Simulation summary

[r²SCAN+rVV10] Cs₂AgVS₄ (Fddd): formation energy = -1.16 eV per atom
[r²SCAN+U+rVV10 and HSE06] molybdenum oxytrifluoride (MoOF₃) (Cm) (remark: signs depend on the cell's orientation): piezoelectric stress coefficient (e31) = -1.73 C/m², piezoelectric stress coefficient (e32) = 0.13 C/m², piezoelectric stress coefficient (e33) = -1.84 C/m², piezoelectric stress coefficient (e35) = 2.46 C/m²
[hybrid DFT (HSE06)] Bi10O12(SeO4)3 (C2): electronic permittivity = 4.50, refractive index = 2.12, birefringence = 0.102, reflectance below the gap = 0.129, electronic polarisability = 73.7 Å³ per formula unit
[r²SCAN with spin–orbit coupling] K₂ThF₆ (P-62m), electrons in the conduction band (remark: The electrons are so heavy that they may hop rather than move in bands, which the calculation assumes): Seebeck coefficient at 300 K (doping 1e+18 per cm³) = -747 μV/K, Seebeck coefficient at 300 K (doping 1e+19 per cm³) = -549 μV/K, Seebeck coefficient at 300 K (doping 1e+20 per cm³) = -353 μV/K, Seebeck coefficient at 300 K (doping 1e+21 per cm³) = -172 μV/K